DFT results

According to vdW-DF-C09, AlAgPtNi (P4mm) has a N(E) within ~0.2 eV of EF of 0.455 states/eV per atom and an average band velocity magnitude at EF of 5.204 10⁵ m/s.
At the PET-OMat-S (machine-learned potential) level, NiCoFe2 (P4/mmm) (+2% equibiaxial strain in (001)) shows a cell volume per atom of 11.7 A^3/atom.
At the r2SCAN level, rock-salt HfC (Fm-3m) shows a N(E) within ~0.2 eV of EF of 0.120 states/eV per atom, an orientationally averaged unscreened plasma frequency of 3.666 eV and a mean ρ0 × λ over crystal directions of 28.18 10⁻¹⁶ Ω m².
According to MACE-MPA-0 (machine-learned potential), Zn2CdMgO4 (Pm) has a bulk modulus K of 108 GPa.